[RPBE//rev-vdW-DF2] H-H bond scission in adsorbed H2 to give 2 H* on Mo(110) precovered by 10.7 H nm⁻², simulation cell of 1.12 nm² in the surface plane (remark: it may split as it lands): energy barrier for the surface reaction from the adsorbed initial state = 0.00 eV
[RPBE//rev-vdW-DF2] dissociation of adsorbed HCN into adsorbed CH and N on Si/Ti-terminated C54 TiSi2(131) (a < b < c setting) (remark: the surface itself rearranges): energy barrier for the surface reaction from the adsorbed initial state = 0.68 eV
[optB88-vdW//rev-vdW-DF2] breakdown of CH2NH2 already adsorbed on ruthenium (10-11) into CH2* and NH2* (remark: the same calculation in rev-vdW-DF2 missed its lab check): energy barrier for the surface reaction from the adsorbed initial state = 1.09 eV
[RPBE//rev-vdW-DF2] loss of Cl from Al(N(CH3)2)3Cl* to form Al(N(CH3)2)3* + Cl* on the RhAl(110) facet with a mixed aluminum–rhodium top layer: energy barrier for the surface reaction from the adsorbed initial state = 0.64 eV
[optB88-vdW//rev-vdW-DF2] BN* dissociation to B* and N* on the Si-terminated NbSi2(10-12) surface (remark: the same calculation in rev-vdW-DF2 missed its lab check; the surface itself rearranges): energy barrier for the surface reaction from the adsorbed initial state = 0.91 eV
[RPBE//rev-vdW-DF2] the reaction AlH(N(CH3)2)* → AlH* + N(CH3)2* on Al/Sc-terminated Al3Sc(111): energy barrier for the surface reaction from the adsorbed initial state = 1.53 eV
[optB88-vdW//rev-vdW-DF2] reaction Mo(N(CH3)2)4* → Mo(CH3NCH2)(N(CH3)2)3* + H* on Si-terminated tetragonal MoSi2(112) (remark: the same calculation in rev-vdW-DF2 missed its lab check): energy barrier for the surface reaction from the adsorbed initial state = 1.31 eV, apparent activation energy relative to the gas-phase reactant = -0.54 eV
[rev-vdW-DF2] formation of cyclo[C(CH3)CH2CH2CH2CH]* and H* from cyclo[C(CH3)CH2CH2CH2CH2]* on the Rh(211) facet (remark: this method missed its lab check): energy barrier for the surface reaction from the adsorbed initial state = 0.02 eV
[RPBE//rev-vdW-DF2] Ni(CH2CHCH2)(a) → Ni(CH2CCH2)(a) + H(a) on the Si-terminated (111) face of NiSi2 (remark: the barrier may be too low, as DFT didn't follow the whole path): energy barrier for the surface reaction from the adsorbed initial state = 1.71 eV
[RPBE//rev-vdW-DF2] surface reaction AlBrI2* → AlBrI* + I* on the Al-terminated γ-TiAl(110) surface (remark: the saddle is mainly another motion than the bond's breaking): energy barrier for the surface reaction from the adsorbed initial state = 0.03 eV, apparent activation energy relative to the gas-phase reactant = -1.28 eV
[optB88-vdW//rev-vdW-DF2] the reaction AlBrI* → AlBr* + I* on Al-terminated Al3Ta(110) (remark: the same calculation in rev-vdW-DF2 missed its lab check): energy barrier for the surface reaction from the adsorbed initial state = 0.55 eV
[RPBE//rev-vdW-DF2] dissociation of adsorbed CH3CCC(CH3)O into adsorbed CH3C(O)CCCH2 and adsorbed H on the Ru/Si-terminated (110) surface of CsCl-type RuSi: energy barrier for the surface reaction from the adsorbed initial state = 0.93 eV, apparent activation energy relative to the gas-phase reactant = -0.18 eV
[RPBE//rev-vdW-DF2] reaction Ta((CH3)3CN)(N(CH3)2)2(NH3)* → Ta((CH3)3CN)(N(CH3)2)(NH3)* + N(CH3)2* on N-terminated ε-TaN(10-11) (remark: the barrier may be too low, as DFT didn't follow the whole path): energy barrier for the surface reaction from the adsorbed initial state = 0.79 eV
[rev-vdW-DF2] reaction Al(EtCp)Cl2* → AlCl2* + (EtCp)* on Al-terminated RuAl(100) (remark: this method missed its lab check): energy barrier for the surface reaction from the adsorbed initial state = 0.97 eV, apparent activation energy relative to the gas-phase reactant = -1.52 eV
[rev-vdW-DF2] WOI2* → WI2* + O* on W(110) (remark: this method missed its lab check; further bonds break past the saddle): energy barrier for the surface reaction from the adsorbed initial state = 0.76 eV
[rev-vdW-DF2] reaction Al(N(CH3)2)I2* → Al(N(CH3)2)I* + I* on Al-terminated θ-CuAl2(001) (remark: this method missed its lab check): energy barrier for the surface reaction from the adsorbed initial state = 0.10 eV, apparent activation energy relative to the gas-phase reactant = -2.31 eV